Calculations on the reaction MoCl5 → MoCl4* + Cl* at a full inhibitor layer of isopropanol (bound by iPrOH → C3H7O* + ½ H2; 4.0 per nm²), less one molecule per cell, on clean (110) surface of tungsten (cell footprint 1.48 nm², gas pressure set to 10 Pa) with transition-state theory on r2SCAN+rVV10 (remark: not checked against measurements; from a constrained structure, not a true saddle; the inhibitors move aside, over an unknown barrier; with estimated vibrations) yield a log10 of the reaction probability per surface collision at 400 °C of 0.0. Calculations on the gas-phase dissociation Cu(hfac)(vtms) → Cu(vtms) + hfac (hfac: hexafluoroacetylacetonato, vtms: vinyltrimethylsilane) with PBE0-D3(BJ)//ωB97X-D3(BJ) (remark: not checked against measurements) yield a BDE at 0 K of 5.10 eV. Calculations on a free-standing (110) film of 8 cation layers cut from zinc blende (F-43m) GaN (pristine surface, indexed using lattice parameters 4.5, 4.5 and 4.5 Å) with HSE06 on r2SCAN+rVV10 geometries (remark: this method missed its lab check; the k-mesh can miss a band edge) yield an ionization energy (IE) from the bulk VBM to the mean vacuum level of the two faces of 6.57 eV. Calculations on a free-standing (100) film of 6 cation layers cut from polar orthorhombic (Pca21) ZrO2 (polar axis c, 1×2 cell, bare, doped with 2 Gd for Zr and 1 O vacancy per 51 Å² cell, dopants in the outermost cation layer) with LDA on r2SCAN+rVV10 geometries (remark: not checked against measurements; the doped film is only metastable) yield a dissolution energy of bixbyite Gd₂O₃ with displaced host cations forming monoclinic ZrO₂ of -0.034 eV per Gd and a ΔE_vac(doped) − ΔE_vac(undoped) with ΔE_vac taken as dopant-side face minus far face of -0.74 eV. With r2SCAN with semicore states, we obtain for an O atom (bonded to 2 In and 2 Zn at 1.98 to 2.25 Å) in a-In–Ga–Zn–O with cation ratio In:Ga:Zn = 5:1:3 (defect-free, melt-quenched sample 2) (remark: such values missed their lab check; a learned potential made the glass; the sign means little, as η is near 1) a ¹⁷O quadrupolar coupling constant C_Q of -2.47 MHz. Calculations on bis(ethylcyclopentadienyl)ruthenium adsorbed on clean (0001) surface of cobalt (surface cell area 0.84 nm²) with r2SCAN+rVV10 (remark: a lower, reacted state exists; crowded by its periodic images) yield a molecular ΔE_ads (negative for binding) of -1.30 eV. Calculations on an In atom (neighbours O at 2.10, 2.21, 2.28 and 2.46 Å; nearest metal Ga at 2.87 Å; 2.55 Å from the defect) with the most spin in its sphere at an O vacancy holding one H (charge 0; as H on metal; the missing O was bonded to 1 In and 2 Ga; nearest metals Ga at 1.9 Å, In at 2.6 Å, Ga at 2.7 Å, In at 3.0 Å and In at 3.6 Å) in a-In–Ga–Zn–O with cation ratio In:Ga:Zn = 1:2:1 with HSE06 on r2SCAN geometries (remark: a learned potential made the glass; this form is never the stable one in HSE06) yield a s contribution to the local spin moment in the PAW sphere of 0.266 electrons, a spin-up minus spin-down p occupancy of the atom's PAW sphere of 0.089 electrons and a net spin of d character in the atom's projector augmented-wave sphere of -0.001 electrons. Calculations on the gas-phase reaction HfBr(NMe2)3 → Hf(NMe2)3 + Br with a collision-limit estimate on r2SCAN-D4//PBE0-D3(BJ) (remark: not checked against measurements) yield an upper bound on log10(k∞/s⁻¹) at 200 °C of -35.6, an upper bound on log10(k∞/s⁻¹) at 300 °C of -26.4 and an upper bound on log10(k∞/s⁻¹) at 400 °C of -19.9. With HSE06 on r2SCAN geometries, we obtain for a Zn atom (neighbours O at 1.91, 2.00, 2.07 and 2.41 Å; H at 1.65 Å; nearest metal Zn at 2.86 Å; 1.65 Å from the defect) at an O vacancy holding one H (charge -1; as H on metal; the missing O was bonded to 4 Zn; nearest metals Zn at 1.3 Å, Zn at 1.7 Å, Zn at 1.7 Å, Zn at 2.8 Å and In at 3.3 Å) in amorphous In-Zn-O with In:Zn = 1:3 (remark: such values missed their lab check; a learned potential made the glass; it may ionize in a larger cell; metals trap two of the electrons, and in HSE06 such forms are almost never as stable as charge +1; includes a lasting rearrangement of the glass) a zinc-67 quadrupolar coupling C_Q of 18.9 MHz and a quadrupole asymmetry parameter η of 0.56. With r²SCAN, we obtain for a Zn atom (bonded to 4 O; 3.02 Å from the defect) at interstitial H (charge -1; as H on metal; nearest metals Zn at 1.7 Å, Zn at 1.7 Å, Ga at 2.8 Å, Zn at 3.0 Å and In at 3.1 Å) in a-In–Ga–Zn–O with cation ratio In:Ga:Zn = 5:1:6 (remark: not checked against measurements; a learned potential made the glass; usually not the lowest form at this charge; without the cell's charged background, about 0.2 eV higher per unit of positive charge; with the core hole its sign may differ) an initial-state Zn 1s core-level binding energy shift relative to the Zn average in the defect-free film of -0.13 eV and an initial-state Zn 1s core-level binding energy shift relative to the same atom in the defect-free structure of -0.07 eV. With GGA-PBEsol, we obtain for polar orthorhombic (Pca21) HfO2 with Be on 3.12% of the cation sites and compensating vacancies on 1.56% of the O sites (stress-free, one quasi-random Hf31BeO63 cell, uniform polarization reversal through the tetragonal structure) (remark: the same calculation in r2SCAN+rVV10 missed its lab check; the tetragonal structure is distorted; real films switch at far lower fields) a homogeneous-switching coercive field from the path's steepest slope, forward of 13.9 MV/cm and a backward intrinsic coercive field (maximum-slope estimate from the switching path) of 13.2 MV/cm. Calculations on one N2 molecule in p-OSG (SiCOH) with 2 CH3 per 3 Si (cell composition Si₂₇C₁₈O₄₅H₅₄) (most stable site in a single supercell, center 3.17 Å from the nearest unperturbed host atom, shortest guest–host distance d(N–H) = 2.91 Å, static) with r2SCAN+rVV10 (remark: the glass is a bond-switching model) yield a QTAIM charge of the molecule of -0.01 e, a bond length of the molecule of 1.111 angstrom, a Δr_max of the host atoms of 0.10 angstrom and a host strain energy of 0.00 eV.